Calculated properties

When CrTiF₅ (C2/c, #15) (transition: Curie) is calculated with r²SCAN fit to orders, the Curie-Weiss temperature from energy mapping is 44 K. In the lab, it shows a Curie-Weiss temperature of -78 K (magnetic susceptibility). When CuFe₂CrS₅ (Pnma, #62) (transition: Néel) is calculated with r²SCAN fit to orders, the Curie-Weiss temperature from energy mapping is -1689 K. We ran r²SCAN fit to orders on MgCr₂HfN₄ (P2/m, #10) (transition: Néel) and found that its Curie-Weiss temperature from energy mapping is -797 K. We ran r²SCAN fit to orders on BaCuFeS₃ (C222₁, #20) (transition: Néel) and found that its Curie-Weiss temperature from energy mapping is -1056 K, its magnon bandwidth W from a fit to the energies of magnetic configurations is 111 meV and its magnon velocity from energy mapping is 44.3 km s⁻¹. When AgCoF₃ (P2₁/m, #11) (transition: Néel) is calculated with r²SCAN+U fit to orders, the Curie-Weiss temperature from energy mapping is -28 K. When K2Mn5O10 (C2/m) (transition: Curie) is calculated with r²SCAN+U fit to orders, the Curie-Weiss temperature from energy mapping is 124 K. We ran r²SCAN+rVV10 fit to orders on LaMnSbO (P4/nmm, #129) (transition: Néel) and found that its Curie-Weiss temperature from energy mapping is -1764 K. We ran r²SCAN+U fit to orders on Tl₂MnF₆ (F-43m, #216) (transition: Néel) and found that its Curie-Weiss temperature from energy mapping is -215 K, its magnon bandwidth W from a fit to the energies of magnetic configurations is 15 meV and its magnon velocity from energy mapping is 9.6 km s⁻¹. When Ba3Cu2Mn4S8 (C2/m) (transition: Néel) is calculated with r²SCAN fit to orders, the Curie-Weiss temperature from energy mapping is -677 K. We ran r²SCAN+U fit to orders on Ni₂(BO₃)F (Pna2₁, #33) (transition: Néel) and found that its Curie-Weiss temperature from energy mapping is -19 K. We ran r²SCAN+U fit to orders on MnO (P6₃/mmc, #194) (transition: Néel) and found that its Curie-Weiss temperature from energy mapping is -484 K, its magnon bandwidth W from a fit to the energies of magnetic configurations is 33 meV and its magnon velocity from energy mapping is 12.4 km s⁻¹. Experiment gives MnO (fcc, Fm-3m) a Curie-Weiss temperature of -610 K. When Ba₃Mn₉Sb₂As₆ (I-4m2, #119) (transition: Curie) is calculated with r²SCAN+rVV10 fit to orders, the Curie-Weiss temperature from energy mapping is -1899 K.